Calculated properties

With r2SCAN, we obtain for Ba₂DyBiO₆ (space group Fm3̄m) a mean electron effective mass of 0.44 m_e.
With r2SCAN, we obtain for K₃Cd₂SbO₆ (space group C2/m) a mean electron effective mass of 0.35 m_e.
Calculations on FrRbBr₂ (space group R3̄m) with r2SCAN+rVV10 yield a mean electron effective mass of 0.36 m_e.
With r2SCAN+rVV10, we obtain for Cd₂TeS (space group P4̄m2) a mean electron effective mass of 0.12 m_e.
Calculations on K₅EuTaP₄ (space group Cc) with r2SCAN+rVV10 yield a mean electron effective mass of 4.10 m_e.
With r2SCAN, we obtain for PbBiCu₄FeS₆ (space group Pmc2₁) a mean electron effective mass of 6.50 m_e.
Calculations on Li2Ti2NiPdGa2 (space group P-4m2) with r2SCAN yield a mean electron effective mass of 1.80 m_e.
Calculations on CsK₂Ag₃Sb₂ (space group R3̄m) with r2SCAN+rVV10 yield a mean electron effective mass of 0.29 m_e.
Calculations on NaCuSc2Se4 (space group Cmcm) with r2SCAN yield a mean electron effective mass of 0.90 m_e.
Calculations on Li4FeGeO6 (space group C2) with r2SCAN+U yield a mean electron effective mass of 5.60 m_e.
Calculations on RbTlPtF₆ (space group P312) with r2SCAN yield a mean electron effective mass of 4.70 m_e.
Calculations on Cs₂Er₂NpSe₆ (space group C2/m) with r2SCAN+rVV10 yield a mean electron effective mass of 5.00 m_e.